Crystal, Symmetry, Case, Theory, Remark, Result
F in an interstitial site at the commensurate NiAl(110)/low-quartz SiO2(0001) interface with O termination on the SiO2 side, -, "most stable interstitial configuration, interfacial area of 1.74 nm² per solute, 15:8 surface-cell matching, rotated 30°, strains of 2.9% and 0.8% applied to SiO2", r²SCAN, "not checked against measurements; an idealized interface, with no sites tried inside the SiO2; the partner has distorted", segregation energy from an interstitial site in bulk NiAl (negative if bound) -4.24 eV
Si2H6* → SiH3SiH2* + H* on Mo(110) already carrying 5.3 × 10¹⁴ Cl adatoms/cm², -, A = 1.12 nm², harmonic transition-state theory on rev-vdW-DF2, "this method missed its lab check on clean surfaces' barriers; the layer rearranges into a higher form than its reference, and a lower one may exist; an adsorbate has partly split; an adsorbed state may be short-lived", "log10 of the backward rate constant in s⁻¹ (300 °C, per site at unit coverages) 12.8"
oxygen vacancy in amorphous Ga2O3, -, "simulation cell of 180 atoms, sample ID 4, Fermi level at the conduction band bottom, energies vs. ½O2", HSE06 (relaxed in HSE06), a learned potential made the glass; not checked against measurements; corrected for the glass's own relaxation; a lower path may be missing, lowest formation energy plus long-range migration barrier (charge +2) 5.15 eV
diamond cubic Si, Fd-3m, "(v_Si–Ga_Si) defect complex, charge -1, spin 1, about C3v symmetry, nucleus: Si with 4 Si at 2.35 to 2.37 Å, 2.37 Å from the atom with the most spin, mean of 6 alike", HSE, -, net spin on the atom (in its Voronoi cell) 0.044 electrons; net s spin on the atom (in its PAW sphere) 0.002 electrons; net p spin on the atom (in its PAW sphere) 0.011 electrons; net d spin on the atom (in its PAW sphere) 0.003 electrons
Si adatom on a Mn5Si3-type Ti5Si3(10-11) surface terminated by both Si and Ti atoms, -, "bulk-truncated surface, most stable termination", GGA-PBEsol, the same calculation in r2SCAN missed its lab check on pure metals' adatoms; a lower path may exist; uses lower magnetic states in which it wasn't relaxed, "migration barrier (along [010]) 1.28 eV; activation energy of diffusion, formation plus migration (along [010], stoichiometric crystal at 300 °C) 2.04 eV; migration barrier counted from the lowest metastable state on its path (along [010]) 1.01 eV; migration barrier (across [010]) 1.32 eV; activation energy of diffusion, formation plus migration (across [010], stoichiometric crystal at 300 °C) 2.08 eV"
3C-SiC, F-43m, "point defect Re_C, chemical potentials referenced to the elemental phases", HSE, a hybrid suits this metal reservoir poorly; not checked against measurements, formation energy with Fermi level in mid gap 7.22 eV; most stable charge with Fermi level in mid gap 1 e; formation energy with Fermi level at valence band top (charge +3) 5.16 eV; formation energy with Fermi level at valence band top (charge +2) 5.38 eV; formation energy with Fermi level at valence band top (charge +1) 6.11 eV; formation energy with Fermi level at valence band top (charge 0) 7.87 eV
rock salt AlN with Lu on 4.17% of the cation sites, -, "stress-free, one quasi-random Al46Lu2N48 cell", GGA-PBEsol, not checked against measurements, lattice constant a 4.084 Å
Al substituting for one Mo atom at a depth of 5.0 Å in Si-terminated tetragonal MoSi2(112), -, -, r2SCAN+rVV10 on rescaled rev-vdW-DF2 geometries, the same calculation in rev-vdW-DF2 missed its lab check on pure metals, "substitution energy (Al taken from solid Al, Mo returned to solid Mo) 3.15 eV"
F_i in an m-HfO2(010) stack between TiN(001) electrodes with 3.7 O/nm² in excess, -, "host: monoclinic HfO2, distance from electrode surface plane: 10.7 Å at interface 1, defects per unit area: 9.4×10¹³ cm⁻²", r²SCAN, one site in one model; only one void was searched; not checked against measurements, formation energy at the electrode's Fermi level (against F2 molecules) -2.22 eV
gaseous SiF2(NiPr2), -, name: (diisopropylamido)difluorosilicon, ωB97X-D3(BJ), -, Si-F distance (center to ligand) 1.608 Å; Si-N distance 1.704 Å; F-Si-F angle 107 degrees; smallest F-Si-N angle 108 degrees; largest F-Si-N angle 109 degrees
fourth intermediate in the aqueous cleavage of the Si-N bond of Si(NH2)3-N(SiH3)2 (a cluster model of silicon nitride) by HF with H3O⁺, -, "3 further explicit waters, etchant at 1 mol/L, its parts already together, associative path; at this point: adduct", B3LYP-D4/C-PCM, -, Si-N distance (bond to the leaving group) 1.809 Å
Al3Sc, Pm-3m, "free-standing 1.89 nm thick (111) film, 8 atomic layers, with 3.5 F atoms/nm² adsorbed in an ordered layer on the top face", RPBE on rescaled r2SCAN geometries, not checked against measurements, "adsorption energy per F atom (against ½ F2, negative if bound, without zero-point energy) -4.13 eV"